Task: estimate the DFT (PBE) result for the (11-20) surface plane of hexagonal titanium(II) sulfide (space group P-6m2) (11.2 Å slab).
Answer: work function φ 3.51 eV